* TiPd [P2_1/m], (010) surface, 6.8-Å-thick slab: MS-PBEl (remark: doubtful: it includes the strain energy of another functional's geometry) surface energy 1.9 J/m²
* MgHf2C [R-3m], (11-20) surface, 6.5-Å-thick slab: DFT-r2SCAN surface energy 2.2 J/m²
* Mg2B [C2/m], (100) surface, 10.8-Å-thick slab: r2SCAN+rVV10 (remark: doubtful: it includes the strain energy of another functional's geometry) surface energy 1.3 J/m²
* TaNbC2 [I4_1/amd], (101) surface, 8.0-Å-thick slab: r2SCAN+SOC surface energy 2.4 J/m²
* rubidium tetrachlorochromate(II) [I4/mmm], (100) surface, 9.9-Å-thick slab: r2SCAN+rVV10 (remark: doubtful: it includes the strain energy of another functional's geometry) surface energy 0.3 J/m²
* Pd6Zn2B [Fm-3m], (111) surface, 9.1-Å-thick slab: PET-MAD-S 1.6 (machine-learned potential) surface energy 1.4 J/m²
* V4Ru4Ni5 [I4/m], (100) surface, 13.8 Å film: DFT-HSE06 (remark: doubtful: it includes the strain energy of another functional's geometry) surface energy 3.0 J/m²
* W5Mo3 [R32], (10-10) surface, 10.2 Å film: r2SCAN+SOC (remark: doubtful: it includes the strain energy of another functional's geometry) surface energy 3.6 J/m²
* Zr6C5O [C2/m], (010) surface, 9.9-Å-thick slab: DFT-PBEsol surface energy 4.0 J/m²
* CsMoO3 [P2_1/m], (001) surface, 14.2-Å-thick slab: DFT-r2SCAN surface energy 0.1 J/m²
* CaNi2Ga2 [P4/nmm], (100) surface, 8.2-Å-thick slab: HISS (remark: doubtful: it includes the strain energy of another functional's geometry) surface energy 1.2 J/m²
* Ni2GaS3 [Cc], (010) surface, 16.2-Å-thick slab: DFT-PBEsol surface energy 0.6 J/m²
* Ba2LaRh [P4/nmm], (100) surface, 12.3-Å-thick slab: DFT-r2SCAN surface energy 0.6 J/m²
* Mg2YNi [Cmcm], (001) surface, 12.3-Å-thick slab: DFT-r2SCAN surface energy 1.0 J/m²
* SrV2O6 [C2/m], (010) surface, 5.4 Å film: HISS+SOC (remark: doubtful: it includes the strain energy of another functional's geometry) surface energy 0.5 J/m²
* Sc3Rh [Pnma], (010) surface, 12.6 Å film: DFT-PBEsol surface energy 1.4 J/m²
* In2S3 [R-3c], (10-10) surface, 5.7 Å film: DFT-PBEsol surface energy 0.4 J/m²
* rock salt strontium polonide, (001) surface, 10.1-Å-thick slab: PBEsol+SOC (remark: doubtful: it includes the strain energy of another functional's geometry) surface energy 0.3 J/m²
* AuAg [Pmma], (001) surface, 10.0-Å-thick slab: SevenNet-l3i5 (machine-learned potential) surface energy 0.6 J/m²
* MoRh2Co [I4/mmm], (100) surface, 7.5-Å-thick slab: r2SCAN+rVV10 (remark: doubtful: it includes the strain energy of another functional's geometry) surface energy 3.2 J/m²
* ZrGa2 [Cmmm], (010) surface, 19.2-Å-thick slab: DFT-PBEsol surface energy 1.4 J/m²
* RuNi4Al5 [C2/m], (100) surface, 11.8 Å film: WC (remark: doubtful: it includes the strain energy of another functional's geometry) surface energy 2.3 J/m²
* Sc5Ir4In [P4/mmm], (110) surface, 6.6-Å-thick slab: optB88-vdW (remark: doubtful: it includes the strain energy of another functional's geometry) surface energy 1.9 J/m²
* Pd6CuAl2 [Fmmm], (100) surface, 6.0 Å film: DFT-r2SCAN surface energy 1.7 J/m²